| formula | space group | case | method | remark | result |
|---|---|---|---|---|---|
| MoS2 (molybdenum sulfide) | - | 2D sheet | DFT (PBE) | - | E_vac − E_VBM 5.95 eV |
| CoCuMo2 | P4/mmm | - | LAK | doubtful: it includes the strain energy of another functional's geometry | ΔEf 0.39 eV per atom |
| ZrHfN2 | P4/mmm | - | DFT (PBEsol) | - | bulk modulus B0 281 GPa |
| MoReSe4 | Cm | - | rev-vdW-DF2 | - | D(E) averaged from about 0.2 eV below to about 0.2 eV above EF 0.433 states/eV per atom |
| tetragonal FeSe (iron selenide) | P4/nmm, no. 129 | -1% (001) biaxial strain | DFT-LDA | doubtful | D(E) averaged from about 0.2 eV below to about 0.2 eV above EF 0.773 states/eV per atom; mean Fermi velocity ⟨vF⟩ 2.493 10⁵ m/s |
| trigonal SrCeO3 (strontium cerium oxide) | P3m1, no. 156 | - | PBE+U | - | C13 63.83 GPa; C33 122.1 GPa; C44 49.95 GPa; νH 0.379; longitudinal sound velocity vl (polycrystalline) 4.896 km s⁻¹; aggregate shear-wave velocity VS 2.165 km s⁻¹ |
| trigonal Ga8As7P | P3m1, no. 156 | - | GFN1-xTB (tight binding) | without LO-TO splitting | highest optical phonon frequency at Γ 315 cm-1 |
| hexagonal BaBi2 intermetallic | P6/mmm, no. 191 | - | DFT (PBE) | - | computed bandgap 0.00 eV |